DFT results

| compound | space group | functional | E(VB) − E(VB−1) [eV] |
|---|---|---|---|
| Ga3AsTe2Se | Cm | r2SCAN+rVV10 | 0.28 |
| B2O3-I | - | DFT-r2SCAN | 0.00 |
| WCr2Si6 | C222 | DFT-r2SCAN | 0.70 |
| C16H12N2NiO8S4 | P-1 | r2SCAN+rVV10 | 0.05 |